{"formula": "FeMn₂", "sg": "P3̄m1, #164", "xc": "r2SCAN", "density [g/cm³]": 6.97, "energy relative to the most stable decomposition products [meV/atom]": 68, "atomisation energy per atom [eV per atom]": 3.64, "N(EF) [per eV per atom]": 0.80}
{"formula": "AlAsO₄", "sg": "Pbcn, #60", "xc": "r2SCAN", "density [g/cm³]": 5.30, "energy relative to the most stable decomposition products [meV/atom]": 144, "atomisation energy per atom [eV per atom]": 5.00, "lab value": "AlAsO4 (trigonal, P3121): density 3.25 g/cm³ (298 K)"}
{"formula": "Gd4SbSe3", "sg": "I4/mmm", "xc": "r2SCAN+rVV10", "density [g/cm³]": 7.91, "energy relative to the most stable decomposition products [meV/atom]": 15, "atomisation energy per atom [eV per atom]": 5.39, "N(EF) [per eV per atom]": 0.52}
{"formula": "HoBi2O4Br", "sg": "P4/mmm", "xc": "r2SCAN+rVV10", "density [g/cm³]": 8.86, "energy relative to the most stable decomposition products [meV/atom]": -77}
{"formula": "thortveitite (Sc₂Si₂O₇)", "xc": "PBE", "density [g/cm³]": 3.31, "energy relative to the most stable decomposition products [meV/atom]": -20, "atomisation energy per atom [eV per atom]": 6.72, "lab value": "density 3.39 g/cm³"}
{"formula": "MnCuF₄", "sg": "C2/m, #12", "xc": "r2SCAN+U", "density [g/cm³]": 4.38, "energy relative to the most stable decomposition products [meV/atom]": -8}
{"formula": "YO₃H₃", "sg": "R3c, #161", "xc": "r2SCAN+rVV10", "density [g/cm³]": 3.16, "atomisation energy per atom [eV per atom]": 4.91, "lab value": "YO3H3 (P63/m): density 3.9 g/cm³"}
{"formula": "FeMn₂Lu₆", "sg": "P6̄2m, #189", "xc": "r2SCAN", "density [g/cm³]": 9.46, "energy relative to the most stable decomposition products [meV/atom]": 89, "atomisation energy per atom [eV per atom]": 4.08, "N(EF) [per eV per atom]": 0.93}
{"formula": "chalcopyrite ZnSiP2", "sg": "I-42d", "xc": "r2SCAN+rVV10", "density [g/cm³]": 3.44, "energy relative to the most stable decomposition products [meV/atom]": -161, "atomisation energy per atom [eV per atom]": 3.79, "lab value": "density 3.35 g/cm³ (chalcopyrite, pycnometric)"}
{"formula": "Mn3Ni2Al", "sg": "P4/mmm", "xc": "r2SCAN", "density [g/cm³]": 6.53, "energy relative to the most stable decomposition products [meV/atom]": 69, "atomisation energy per atom [eV per atom]": 4.03, "N(EF) [per eV per atom]": 0.57}
{"formula": "Fe₂ReWB₂", "sg": "Pmn2₁, #31", "xc": "r2SCAN", "density [g/cm³]": 13.45, "energy relative to the most stable decomposition products [meV/atom]": 41, "atomisation energy per atom [eV per atom]": 6.45, "N(EF) [per eV per atom]": 0.51}
{"formula": "wurtzite MnO", "sg": "P63mc", "xc": "r2SCAN", "density [g/cm³]": 4.58, "energy relative to the most stable decomposition products [meV/atom]": -81, "atomisation energy per atom [eV per atom]": 4.94, "lab value": "MnO (Fm-3m): density 5.39 g/cm³ (single crystal, 298 K), cohesive energy 915.1 kJ/mol (298 K)"}
{"formula": "Pt5C2O2Cl10", "sg": "P1", "xc": "r2SCAN+D4", "density [g/cm³]": 5.23, "energy relative to the most stable decomposition products [meV/atom]": 100}
{"formula": "TiNiLi₂O₄", "sg": "I4/mmm, #139", "case": "spin polarisation off", "xc": "r2SCAN+U", "density [g/cm³]": 4.63, "N(EF) [per eV per atom]": 0.221}
{"formula": "Zn₉Pt₈Ce₂", "sg": "R3̄m, #166", "xc": "PBE", "density [g/cm³]": 12.88, "energy relative to the most stable decomposition products [meV/atom]": 93, "atomisation energy per atom [eV per atom]": 3.87, "N(EF) [per eV per atom]": 0.78}
{"formula": "VNa₃O₄", "sg": "Pmn2₁, #31", "xc": "r2SCAN+U", "density [g/cm³]": 2.60, "energy relative to the most stable decomposition products [meV/atom]": -101, "lab value": "VNa3O4 (cubic): density 2.722 g/cm³"}
{"formula": "Au₂CsAs", "sg": "Cmcm, #63", "xc": "r2SCAN", "density [g/cm³]": 7.48, "energy relative to the most stable decomposition products [meV/atom]": 21, "atomisation energy per atom [eV per atom]": 3.03}
{"formula": "magnesiochromite (Cr₂MgO₄)", "xc": "r2SCAN", "density [g/cm³]": 4.42, "energy relative to the most stable decomposition products [meV/atom]": -48, "atomisation energy per atom [eV per atom]": 5.50, "lab value": "density 4.4 g/cm³ (spinel)"}
{"formula": "VLa₂KS₅", "sg": "I4/mcm, #140", "xc": "PBE", "density [g/cm³]": 3.96, "atomisation energy per atom [eV per atom]": 4.99, "N(EF) [per eV per atom]": 0.42}
{"formula": "HgSrCl₄", "sg": "I4₁/a, #88", "xc": "r2SCAN+rVV10", "density [g/cm³]": 4.39, "energy relative to the most stable decomposition products [meV/atom]": 18, "atomisation energy per atom [eV per atom]": 3.19}
{"formula": "Ge3B2O9", "sg": "C2", "xc": "PBE", "density [g/cm³]": 2.93, "energy relative to the most stable decomposition products [meV/atom]": 4, "atomisation energy per atom [eV per atom]": 5.57}
{"formula": "ordered Cs₀.₇₅Rb₀.₂₅Pb", "sg": "Cc, #9", "xc": "r2SCAN", "density [g/cm³]": 5.45, "energy relative to the most stable decomposition products [meV/atom]": 15, "atomisation energy per atom [eV per atom]": 2.14}
{"formula": "PbZnBa", "sg": "P6₃/mmc, #194", "xc": "r2SCAN", "density [g/cm³]": 6.87, "energy relative to the most stable decomposition products [meV/atom]": 18, "atomisation energy per atom [eV per atom]": 2.66, "N(EF) [per eV per atom]": 0.14}
{"formula": "InAuP₂", "sg": "C222₁, #20", "xc": "r2SCAN", "density [g/cm³]": 5.48, "energy relative to the most stable decomposition products [meV/atom]": 95, "atomisation energy per atom [eV per atom]": 3.32}